Calculated properties

Task: estimate the r2SCAN+rVV10 result for a (11-20)-oriented ordered ZnTe0.2Se0.8 surface (P3m1, #156).
Answer: valence band maximum below the vacuum level 5.52 eV

Q: What does DFT-r2SCAN give for a (40-41)-oriented TiW3P4 surface (P-6m2, #187)?
A: The surface energy σ is 2.34 J/m2.

Task: estimate the r2SCAN+rVV10 result for CsNaTiO3 (Cmcm, #63).
Answer: net spin moment 0.00 μ_B/atom

Task: estimate the linear response in r2SCAN result for Pd7Ga (Fm-3m).
Answer: electron-phonon coupling strength from r²SCAN with any correction for spin-orbit interaction 0.35

Q: What does DFT-HSE06 give for Na6PdF8 (Fm-3m, #225)?
A: The formation energy is -2.54 eV atom⁻¹.

Task: estimate the DFT-r2SCAN result for Ca3AgAl3Ge2 (P-62m, #189).
Answer: ρ 4.00 g/cc, energy above the convex hull of competing phases -25 meV/atom, E_coh per atom 3.62 eV atom⁻¹ and total DOS at the Fermi energy 0.16 per eV per atom

Task: estimate the DFT-r2SCAN result for hexagonal FeGe.
Answer: principal plasma energy ratio ħω_p,mid/ħω_p,max 1, planar-surface αs 46 %, visible light transmittance of a film 10 nm thick 22.7 %, −ε1/ε2 at 555 nm 0.00, reflectivity at 555 nm 54 % and difference in %R between polarizations (λ = 555 nm) 12 points

Task: estimate the r2SCAN+rVV10 result for CsAs5S8 (Cm, #8).
Answer: net spin moment 0.00 μ_B/atom

Q: What does DFT-r2SCAN give for AlAsO4 (I-4)?
A: The optical dielectric constant calculated with r2SCAN is 2.30.

Task: estimate the DFT-r2SCAN result for the (100) surface of RhPdSn (Pnma).
Answer: surface energy σ 1.29 J/m2

Task: estimate the r2SCAN+U result for natrochalcite-type NaNi2H3S2O10.
Answer: ρ 3.46 g/cc and energy above the convex hull of competing phases -8 meV/atom

Q: What does r2SCAN+U give for 9R-BaMnO3 (R-3m)?
A: The phonon mean free path at 50% cumulative lattice thermal conductivity at 300 K (BTE, r2SCAN+U) is 37.2 nm and the relative weight of four-phonon processes in the scattering of heat-conducting phonons at 300 K (r2SCAN+U Boltzmann transport) is 5.7 %.

Q: What does Boltzmann equation in PBEsol give for pyrochlore Gd2Zr2O7 (temperature: 300)?
A: The average phonon linewidth-to-frequency ratio at 300 K from the Boltzmann transport equation with PBEsol is 14.00 %.

Q: What does rev-vdW-DF2 give for Sc3Te4 (R3m, #160)?
A: The net spin moment is 0.00 μ_B/atom.

Q: What does r2SCAN+rVV10 give for Rb2Se5 (P212121)?
A: The formation energy is -0.71 eV atom⁻¹.

Task: estimate the r2SCAN+rVV10 result for Zn2BeO3 (Cmc21) (temperature: 300).
Answer: highest principal lattice thermal conductivity (LTC) at 300 K from an r2SCAN phonon BTE calculation 22.21 W/m·K, κL (avg., isotopically pure, 300 K, r2SCAN-BTE) 21.94 W/m·K, 4ph scattering rate Γ_4ph normalised by the total rate for heat-carrying modes at 300 K (BTE with r2SCAN force constants) 5.4 %, cutoff MFP giving half of the total lattice thermal conductivity at 300 K by the BTE with the r2SCAN meta-GGA 152.9 nm, κph,a (300 K, r2SCAN BTE) 18.49 W/m·K and κph(300 K) parallel to b from the Peierls–Boltzmann equation at the r²SCAN level 21.08 W/m·K